Calculated properties

- isolated neutral Rh–Pb atom pair, lowest state found, referenced to the free atoms: scalar-relativistic LDA (remark: not checked against measurements; lacks spin-orbit coupling, which matters here) interaction energy (1.8 Å apart) 3.971 eV, interaction energy (2 Å apart) -1.883 eV, interaction energy (2.2 Å apart) -3.985 eV, interaction energy (2.4 Å apart) -4.419 eV
- I in place of one Ti atom in the top plane of the Si/Ti-terminated C54-TiSi2(131) surface, a < b < c setting, I relaxes off-site: RPBE on rescaled rev-vdW-DF2 geometries (remark: the same calculation in rev-vdW-DF2 missed its lab check on pure metals; metastable, as the impurity lies lower away from the site; reference state: metastable, as a structure with a displaced host atom lies lower) segregation energy (from the like site 4.6 Å deep, negative if this site is favored) -6.05 eV
- ZrCu4Ag (F-43m, cubic), r²SCAN geometry: r²SCAN with spin–orbit coupling + Boltzmann transport with a constant relaxation time (remark: the same calculation in r2SCAN missed its lab check on Hall coefficients for a constant mean free path; the mean Hall coefficient's sign depends on the scattering that is assumed) ordinary weak-field Hall coefficient at 295 K (negative if electron-like) -0.422 ×10⁻¹⁰ m³/C
- low-density non-crystalline InGaZnO4 (mass density 4.75 g/cm³), Zn atom (neighbours O at 1.93, 1.97, 2.03 and 2.05 Å; nearest metal Zn at 2.99 Å), sample 1, generated by quenching, no defect introduced: DFT-r2SCAN (remark: not checked against measurements; a learned potential made the glass) initial-state Zn 1s binding-energy shift (relative to its element's mean in the defect-free film) -0.52 eV